Simulation summary

crystal; space group; case; functional; remark; result
interstitial oxygen impurity at the asymmetric Σ75 (3 -4 0)/(2 -11 10) grain boundary with 52.2° misorientation in RuAl (CsCl structure); -; site ranked 2 of 127 from the most stable by a learned potential, 0.75 solute atoms per nm²; PBEsol + Landauer transport; "the same calculation in r2SCAN missed its lab check on pure metals' clean boundaries; it moved off that site as it relaxed"; "specific resistance added to the clean boundary's 0.079 fΩ m²; specific resistance 1.36 fΩ m²; mean electron reflection probability (incident from the (3 -4 0) grain) 64.9 %; mean electron reflection probability (incident from the (2 -11 10) grain) 65.0 %; Landauer conductance per area 0.4782 ×10¹⁵ S/m²"
NH3 adsorbed on Cu(111); -; -; detailed balance with unit sticking on RPBE//rev-vdW-DF2; the same calculation in rev-vdW-DF2 missed its lab check on binding energies; "log10 of the desorption rate constant in s⁻¹ (200 °C) 13.5; log10 of the desorption rate constant in s⁻¹ (300 °C) 13.7; log10 of the desorption rate constant in s⁻¹ (400 °C) 13.8"
polar orthorhombic (Pca21) HfO2 with Ca on 3.12% of the cation sites and compensating vacancies on 1.56% of the O sites; -; (001) film at 0% biaxial strain, one quasi-random Hf31CaO63 cell, uniform polarization reversal through the tetragonal structure; HSE06 on r²SCAN+rVV10 geometries; -; theoretical band gap (at the transition state) 5.76 eV
PH3 on fluorinated m-HfO2(001) (7.6 bridging F/nm²); -; coverage 0.95 per nm², intact; r²SCAN+rVV10; "one of several forms of this termination; the surface is metastable, as it has a lower form"; "shortest bond from adsorbate P to surface Hf 2.83 Å; largest change in P-H bond length on adsorption -0.012 Å"
InGaZnO4; P2/m, #10; F_i–Al_Ga center, Ga and Zn ordered in rows, charge 0, spin 1/2, about C1 symmetry, nucleus: O with 1 Ga at 1.83 Å, 1 Al at 2.07 Å and 1 Zn at 2.20 Å, with the most spin; r²SCAN on HSE06 geometries; -; "quadrupole coupling eQVzz/h of ¹⁷O -9.32 MHz; net spin on the atom (in its Voronoi cell) 0.623 electrons"
Ta in place of Zr at the 180° domain wall on (010) in polar orthorhombic (Pca21) ZrO2; -; with the tetragonal pattern reversed and the polar layers in register, which is locally Pbca, charge +1, defect at (0, 0, 0) of the non-polar parent's cell, one defect per 54 Å² of wall; HSE06 on r²SCAN+rVV10 geometries; "not checked against measurements; uncorrected for its images' field, which can attract the wall"; "binding energy to the wall (positive if they attract) -0.006 eV; size of its energy difference between the two domains 0.002 eV"
α-cristobalite SiO2(101) with 4.9 single silanols per nm²; -; "N atom (in C4H15HfN2O3Si; bonded to 2 C, Si and Hf) of the adsorbed product of the step Hf-O-H* + SiH(NMe2)3 → Hf-O-SiH(NMe2)2* + HNMe2 (earlier: HfCl4 binds at O-H and loses Cl as HCl, then H2O replaces the grafted group's Cl with OH, releasing HCl (three times)), coverage 0.61 per nm²"; HSE06 ΔSCF on r²SCAN+rVV10 geometries; "not checked against measurements; the product may have lower forms"; core-level N 1s binding-energy shift (relative to N bonded to 2 C and Si in gaseous SiH(NMe2)3) 1.12 eV
diamond cubic Si; -; H_i–Pt_Si center, charge -1, C1 but nearly Cs symmetry; PBEsol at r²SCAN's lattice; the ground state's spin is unsure; bond length H-Pt (at the defect, 64-site cell, one k-point) 1.636 Å
SiON wet-etch step in which HF cleaves the Si-O bond of the model cluster SiF3-OSi(NH2)3 in water; -; 3 further explicit waters, etchant at 1 mol/L, associative path; ωB97M-V/C-PCM//B3LYP-D4; "this method missed its lab check; the change with temperature is unreliable"; log10 of the Eyring rate per bond in s⁻¹ (80 °C, 1 mol/L of etchant) 6.8
amorphous mixed oxide of indium, gallium and zinc in the atomic proportions 5:1:6; -; "In atom (bonded to 6 O; to 5 O without the defect; 2.67 Å from the defect) at interstitial H (charge +1; as a hydroxyl; nearest metals In at 2.5 Å, In at 2.7 Å, In at 2.7 Å, Zn at 2.8 Å and Zn at 3.0 Å)"; r2SCAN meta-GGA; "such values missed their lab check, which had only other elements; a learned potential made the glass; the sign means little, as η is near 1"; "quadrupole coupling C_Q of ¹¹⁵In -162 MHz; field-gradient asymmetry η 0.96"
interstitial H near the interface of SiO2 on 4H-SiC(1-100); -; 2.0 Å into the 4H-SiC from interface 1, bonded to 1 C + 1 Si at charge +1, bonded to 1 C at charge -1; HISS; "one site in one model; the same calculation in HSE06 missed its lab check"; transition level above valence band of 4H-SiC (+1/-1) 2.08 eV
the reaction HF* → F* + H* on Ru(0001); -; -; RPBE//rev-vdW-DF2; -; "activation barrier from the adsorbed reactant 0.48 eV; energy of the transition state relative to the gas-phase reactant 0.52 eV"
NCO⁻ formation from SbCl2(NCO) by gas-phase DEA with loss of neutral SbCl2; -; -; r²SCAN-D4//ωB97X-D3(BJ); not checked against measurements; thermochemical threshold energy at 0 K -0.10 eV
MoO(NH2)Cl2* dissociation to MoO(NH)Cl2* and H* on the Mo/N termination of β-Mo2N(001); -; -; r²SCAN+rVV10//rev-vdW-DF2; this method puts whole depositions too far uphill; reaction energy (each species adsorbed separately) 0.19 eV
Mo; Im-3m, #229; [0-11] step (for a miscut toward (100)) on the (211) surface, unreconstructed, one layer high, from the vicinal (311) surface with terraces 7.2 Å wide; r²SCAN+rVV10 on rescaled PBEsol geometries; such dipoles came out smaller than the few measured ones; step dipole moment per period (positive if it lowers the work function) 0.187 D
β-Si3N4(0001) bearing 6.0 NH2 groups and 6.0 NH groups per nm²; -; "reaction N-Hf(NH2)(NMe2)2* + NH3 → N-Hf(NH2)2(NMe2)* + HNMe2 (co-reactant's ligand exchange; following N-H* + Hf(NMe2)4 → N-Hf(NMe2)3* + HNMe2 and then N-Hf(NMe2)3* + NH3 → N-Hf(NH2)(NMe2)2* + HNMe2; the grafted Hf is bonded to one NH and one NH2 of the surface), 1.50 nm² cell"; transition-state theory on HSE06-D3(BJ)//r²SCAN+rVV10; "r2SCAN+rVV10 missed its lab check on barriers; the products lie above the transition state"; "log10 of the rate of crossing the barrier in s⁻¹ (from the gas at 1 Torr, per free site, 100 °C) -0.1; log10 of the rate of crossing the barrier in s⁻¹ (from the gas at 1 Torr, per free site, 200 °C) 0.4; log10 of the rate of crossing the barrier in s⁻¹ (from the gas at 1 Torr, per free site, 300 °C) 0.7; log10 of the rate of crossing the barrier in s⁻¹ (from the gas at 1 Torr, per free site, 400 °C) 1.0; log10 of the rate constant of crossing the barrier in s⁻¹ (from the adsorbed state, 100 °C) 4.0; log10 of the rate constant of crossing the barrier in s⁻¹ (from the adsorbed state, 200 °C) 5.9"